1. CuCo5 (P-62m): PET-OMat-S (machine-learned potential) heat of formation 0.07 eV/atom
2. Sr2Ag4AlPbGe2 (C2): r2SCAN+rVV10 volume 22.5 Å³ per atom
3. MgZn2O3 (P63mc): DFT (LDA) (remark: doubtful: it includes the strain energy of another functional's geometry) heat of formation -2.18 eV/atom
4. HfZrTi2Ni4Ge4 (Pm), shear strain of +1.12% between the [010] and [001] directions: N12-SX (remark: doubtful: the k-points may have missed a band edge, or a crossing of bands) calculated band-gap energy 0.79 eV
5. CaZrBi2 (R-3m), +1.2% strain applied along the [1-100] axis: DFT-PBEsol (remark: without LO-TO splitting) highest-frequency Γ mode without LO–TO splitting 182 cm-1
6. In2AlNSb2 (P3m1): PET-OMat-S (machine-learned potential) volume 26.7 Å³ per atom
7. delafossite CuAlO2 (R-3m): PBEsol+DMFT largest paramagnetic-state d-shell local moment at long times 0.008 μB, maximum short-time (τ = 0) d-shell moment 0.364 μB
8. ZrMo2O8 (Pmn21), +2% uniaxial strain along [001]: HSE06+BSE binding energy E_bind of the lowest momentum-direct exciton 1.290 eV, energy of the lowest optically active exciton 3.599 eV, index of refraction at 589 nm (excitons included) 2.055
9. HfTiWN3 (I4mm): DFT-r2SCAN (remark: doubtful) density of states within about 0.2 eV of the Fermi energy 0.302 states/eV per atom
10. HfZrPdZn (P4mm): DFT (LDA) density of states within about 0.2 eV of the Fermi energy 0.876 states/eV per atom, average Fermi velocity 2.947 10⁵ m/s
11. Al5P2As2Bi (R3m): DFT-PBEsol (remark: without LO-TO splitting) highest-frequency Γ mode without LO–TO splitting 427 cm-1
12. SrMgZn2H4F4 (Cmmm): HSE06+BSE index of refraction at 589 nm (excitons included) 1.803
13. Zr2BiSb (R3m), -0.75% strain applied along the [0001] axis: PET-MAD-S 1.6 (machine-learned potential) minimum optical phonon frequency ω_min at the Γ point (imaginary modes negative) 108.5 cm-1
14. Heusler MnCo2Ti (Fm-3m): PBEsol+DMFT largest paramagnetic-state d-shell local moment at long times 3.518 μB, maximum short-time (τ = 0) d-shell moment 3.680 μB
15. ZrMoGe4 (Cmmm): OFR2 density of states within about 0.2 eV of the Fermi energy 0.385 states/eV per atom
16. ZrRhCoAl (F-43m): vdW-DF2 (remark: not the ground state; without LO-TO splitting) highest-frequency Γ mode without LO–TO splitting 245 cm-1
17. TiSn (P63/mmc), constrained to the TiGe lattice: MS2 calculated band-gap energy 0.00 eV
18. NiSe2 (P-3m1), +1.2% equibiaxial strain in (0001): HSE06+D3(BJ) (remark: without LO-TO splitting) highest-frequency Γ mode without LO–TO splitting 294 cm-1
19. Mg2HfZrPt4 (P4/mmm): DFT-PBEsol density of states within about 0.2 eV of the Fermi energy 0.497 states/eV per atom
20. Be5Pt (F-43m), -3.6% equibiaxial strain in (001): DFT-PBEsol ΔE vs. the undeformed cell 35.78 meV per atom, avg. in-plane stress (+ = tension) -19.09 GPa
21. CuHfP2 (P4/nmm): MACE-MPA-0 (machine-learned potential) (remark: without LO-TO splitting) highest-frequency Γ mode without LO–TO splitting 276 cm-1
22. W2Nb (Cmcm), +2.4% equibiaxial strain in (100): DFT-PBEsol density of states within about 0.2 eV of the Fermi energy 0.455 states/eV per atom, ΔE vs. the undeformed cell 28.49 meV per atom, avg. in-plane stress (+ = tension) 11.34 GPa
23. 10H-SiC (P3m1): GLLB-SC calculated smallest direct gap 4.435 eV; vs experiment: SiC (cubic, F-43m): smallest direct gap 6.0 eV (300 K)
24. BeCd2Se3 (P3m1): AM05 calculated band-gap energy 0.90 eV
25. Al3P2As (Pmn21): HISS calculated band-gap energy 2.28 eV
26. Ca2ZnO3 (Cmc21): DFT-PBEsol Debye characteristic temperature from elastic data 402.5 K
27. kesterite Ag2ZnSiS4, uniaxial strain ∥ [110]: +1.6%, transverse dimensions constant: DFT-r2SCAN ΔE vs. the undeformed cell 1.707 meV per atom, σ (uniaxial, tension positive) 1.621 GPa
28. HfTiHg (P4/nmm): DFT-PBEsol C33 133.6 GPa, C44 55.70 GPa, ν_VRH 0.366
29. Zn4HgO5 (I4/m): DFT-HSE06 volume 10.7 Å³ per atom
30. Ca2SnS3 (Immm): DFT-r2SCAN heat of formation -1.77 eV/atom
31. Sn6S5Se (P-3m1): MACE-MPA-0 (machine-learned potential) volume 25.6 Å³ per atom
32. Te4Sb3AsCl4 (Cm), -1% equibiaxial strain in (001): rVV10 ΔE vs. the undeformed cell 0.788 meV per atom, avg. in-plane stress (+ = tension) -0.403 GPa